First-principles data

- Mg2Zn2SSe3 (R3m): PBEsol volume 23.3 Å³ per atom
- cesium lead bromide (Cs2PbBr4) (C2/m): r²SCAN (remark: doubtful) mean electron mass 0.68 electron masses
- potassium calcium tantalum oxide (K2CaTa2O7) (I4/mmm): LDA (remark: without LO-TO splitting) top optical phonon 823 cm⁻¹
- Cr3Ni intermetallic (Pm-3n), (001) in-plane biaxial strain of +1%, no out-of-plane cell relaxation: PET-OMat-S (machine-learned potential) energy relative to the unstrained cell 3.397 meV/atom, mean in-plane stress, positive in tension 4.705 GPa
- Tl2PdF3Br (Amm2): WC mean electron mass 0.92 electron masses
- Na2ZrSeO6 (R-3), using the Na2ZrTeO6 cell parameters: HSE06 calculated smallest direct gap 3.066 eV
- calcium nitride (CaN6) (Fddd), biaxial ε∥ = -3.6%, (100) plane: LDA mean electron mass 0.80 electron masses
- tungsten arsenide (W3As4) (I4/mmm): AM05 (remark: doubtful: it includes the strain energy of another functional's geometry) energy of formation 0.16 eV per atom